Computed values

(2×1)-reconstructed Si0.5Ge0.5(100) with each dimer atom capped by one H, reaction Si-H* + MoCl5 → Si-MoCl4* + HCl, cell footprint 1.22 nm² | r2SCAN+rVV10 (remark: one random arrangement of the alloy) | H-Cl distance at the transition state (a bond that the reaction forms): 1.58 Å | Mo-Si distance at the transition state (a bond that the reaction forms): 2.82 Å | Si-H distance at the transition state (a bond that the reaction breaks): 1.82 Å | lower bound on the transition state's imaginary frequency: 299 cm-1